Hg2CdZnS4 in I-42m by G0W0@r²SCAN -> lowest direct QP gap from one-shot GW starting from r2SCAN 1.46 eV, energy difference between the lowest direct and fundamental quasiparticle gaps (G₀W₀, r²SCAN starting point) 0.00 eV
o-Ni4B3 by r²SCAN -> net spin moment 0.00 μ_B/atom
Li2O in Fm-3m by AFQMC on cohesion (against r²SCAN) -> auxiliary-field quantum Monte Carlo correction to the cohesive energy 0.05 eV/atom
rock-salt CaTe in Fm-3m by G0W0@r²SCAN, before the exciton -> computed G0W0 band gap without excitonic effects 3.23 eV
Cd2ZnSe2S in Cmc2_1 by DD-RSH-CAM with spin-orbit coupling -> computed energy by which the lowest direct gap exceeds the band gap with the DD-RSH-CAM functional 0.00 eV
Sr3Si2As4 in C2/c by diffusion Monte Carlo on cohesion (with LDA's fixed nodes, against r²SCAN) -> cohesive energy correction ΔE_coh from diffusion quantum Monte Carlo -0.08 eV/atom
La6CoIn2 in P-62m, double counting: fixed, bands: r2scan, kelvin: 600 by r²SCAN+DMFT at 600 K with a fixed double counting -> relative DMFT spectral weight of the magnetic ions at the poorer gap edge (taken as 0 for no gap or a gap set by a wide band) 0.00 %
AgMg2GaTe4 in I-42m by r²SCAN -> net spin moment 0.00 μ_B/atom
Ga2AlAsTe3 in Cm by G0W0 with spin-orbit coupling -> computed band gap Eg 1.07 eV
Cs2VF5 in P4/mmm by r²SCANh -> computed band gap Eg 2.85 eV
Hf2TiN3 in I4/mmm by r²SCAN, harmonic -> frequency of the lowest-lying optic mode at the Brillouin-zone centre (r²SCAN, imaginary taken as negative) 123 cm-1, r2SCAN maximum zone-center phonon frequency without the nonanalytic correction 615 cm-1, softest cell-doubling zone-boundary phonon in r2SCAN (imaginary frequencies given as negative) 71 cm-1, largest-magnitude imaginary frequency in the r2SCAN phonon spectrum (shown as negative, 0 if none) 0 cm-1, phonon cutoff frequency from r2SCAN 653 cm-1, mean vibrational frequency from the r²SCAN functional 340 cm-1
Ta2Ni3Ga in P6_3/mmc, (11-22) slab by r²SCAN -> work function φ 4.51 eV